Computed values

Hf-site Ti near the a-HfO2/a-InGaZn4O7 interface, a-HfO2 side, 0.7 Å from interface 1, site with 5 O nearest neighbors by HISS (remark: one site in one model; shallow levels aren't counted) → stable charge state across the a-InGaZn4O7 band gap 0.00 e